With r²SCAN, we obtain for SrCuScTeS₂ (#63) (remark: elastically unstable) a density of 4.48 g/cm³.